Calculated properties

interstitial O near the interface of amorphous HfO2 on amorphous InGaZn4O7, 1.6 Å into the amorphous HfO2 from interface 2, bonded to 1 O at charge +2, bonded to 1 Hf + 1 In + 2 Zn at charge -2
functional: HISS
remark: one site in one model; its depth differs with its charge; the same calculation in HSE06 missed its lab check
effective Hubbard correlation energy U of the defect at charge +1: 1.11 eV

interstitial H near the interface of amorphous Al2O3 on ZnO(11-20), d = 1.9 Å from interface 1 into a-Al2O3, bonding: 1 O (q = +1), 1 Al (q = -1)
functional: HSE
remark: one site in one model; this method missed its lab check
effective Hubbard correlation energy U of the defect at charge 0: -3.74 eV

Ga at the As site near the cation-terminated In0.5Ga0.5As(001) interface with Al2O3 on top, interface 2: lower cation-terminated In0.5Ga0.5As(001) against Al2O3, depth in In0.5Ga0.5As: 4.7 Å, nearest neighbors of site: 2 Ga + 2 In
functional: TASK
remark: one site in one model; not converged with the cell's size; the same calculation in HSE06 missed its lab check
effective Hubbard correlation energy U of the defect at charge +1: 0.39 eV
effective Hubbard correlation energy U of the defect at charge 0: 0.34 eV
effective Hubbard correlation energy U of the defect at charge -1: 0.44 eV

Hf_Si near the HfO2/Si(001) interface, 0.4 Å into amorphous HfO2 from interface 2, the lower Si(001) face against HfO2, site bonded to 2 O + 2 Si
functional: HISS
remark: one site in one model; includes a wider rearrangement of the stack; the same calculation in HSE06 missed its lab check
effective Hubbard correlation energy U of the defect at charge 0: 1.23 eV

V_O near the SiO2/Si0.5Ge0.5(001) interface, Si0.5Ge0.5 strained to Si, 2-coordinated site (all Si) in amorphous SiO2, 0.4 Å away from interface 1
functional: HSE
remark: one site in one model; this method missed its lab check
effective Hubbard correlation energy U of the defect at charge +1: -2.89 eV

In-vacancy defect near the interface of pseudomorphically strained In0.5Ga0.5As on InP(001), in the InP, 0.8 Å away from interface 1, site bonded to 2 arsenic and 2 phosphorus atoms
functional: HISS
remark: one site in one model; the defect moves or rebonds away from this site; not converged with the cell's size; the same calculation in HSE06 missed its lab check
effective Hubbard correlation energy U of the defect at charge +2: -0.56 eV
effective Hubbard correlation energy U of the defect at charge +1: 1.13 eV

Al-vacancy defect near the interface of pseudomorphically strained Al0.5Ga0.5N on GaN(0001), GaN (000-1) N-face against Al0.5Ga0.5N, interface 2, 3.5 Å into Al0.5Ga0.5N, site bonded to 4 N
functional: HISS
remark: one site in one model; the defect moves or rebonds away from this site; not converged with the cell's size; the same calculation in HSE06 missed its lab check
effective Hubbard correlation energy U of the defect at charge +3: 0.92 eV

Mg on Ga's site near the interface of amorphous HfO2 on amorphous InGa3Zn2O8, 0.5 Å into the amorphous InGa3Zn2O8 from interface 2, at a site bonded to 4 O
functional: TASK
remark: one site in one model; involves a charge at which the stack's own anions bond to each other; the same calculation in HSE06 missed its lab check
effective Hubbard correlation energy U of the defect at charge 0: -0.53 eV

an O vacancy near the interface of orthorhombic Hf0.5Zr0.5O2(100) on amorphous Al2O3, 0.1 Å into the amorphous Al2O3 from interface 2, at a site bonded to 2 Al + 1 Hf + 1 Zr
functional: HSE
remark: one site in one model; a broken-symmetry spin state; this method missed its lab check
effective Hubbard correlation energy U of the defect at charge -1: 0.32 eV

interstitial H atom close to the interface of HfO2/SiO2 with Si0.5Ge0.5(001) pseudomorphically strained to Si, 0.6 Å into the amorphous SiO2 from interface 1, the upper (001) face of Si0.5Ge0.5 against SiO2, bonded to 1 Ge + 1 Si at charge +1, bonded to 1 Si at charge -1
functional: HSE
remark: one site in one model; its rebonding leaves an atom further out short of a bond; its depth differs with its charge; this method missed its lab check
effective Hubbard correlation energy U of the defect at charge 0: 0.09 eV

an O vacancy near the interface of amorphous Al2O3 on β-Ga2O3(-201), 1.1 Å into the amorphous Al2O3 from interface 1, at a site bonded to 3 Al
functional: HSE
remark: one site in one model; not converged with the cell's size; a lower structure may be missing; this method missed its lab check
effective Hubbard correlation energy U of the defect at charge +1: -0.50 eV

near-interface carbon interstitial in SiO2/4H-SiC(1-100), 0.6 Å into amorphous SiO2 from interface 2, bonded to 1 O + 1 Si at charge +2 and to 3 Si at charge -2
functional: TASK
remark: one site in one model; includes a wider rearrangement of the stack; the same calculation in HSE06 missed its lab check
effective Hubbard correlation energy U of the defect at charge 0: 2.62 eV

Al-vacancy defect near the interface of pseudomorphically strained Al0.25Ga0.75N on GaN(0001), GaN (000-1) N-face against Al0.25Ga0.75N, interface 2, 1.0 Å into Al0.25Ga0.75N, site bonded to 4 N
functional: TASK
remark: one site in one model; a broken-symmetry spin state; the same calculation in HSE06 missed its lab check
effective Hubbard correlation energy U of the defect at charge 0: 0.87 eV

interstitial Si near the interface of SiO2 on Si(001) (model 3), 1.0 Å from interface 1 in a-SiO2, bonded to 3 O for q = +2 and to 1 H + 3 Si for q = 0
functional: TASK
remark: one site in one model; includes a wider rearrangement of the stack; the defect moves or rebonds away from this site; the same calculation in HSE06 missed its lab check
effective Hubbard correlation energy U of the defect at charge +1: -0.53 eV

V_N near the SiO2/GaN(1-100) interface, 3.3 Å inside the GaN layer from interface no. 1, 4-fold Ga coordination
functional: TASK
remark: one site in one model; the same calculation in HSE06 missed its lab check
effective Hubbard correlation energy U of the defect at charge +2: -0.15 eV
effective Hubbard correlation energy U of the defect at charge +1: 2.63 eV
effective Hubbard correlation energy U of the defect at charge 0: 0.12 eV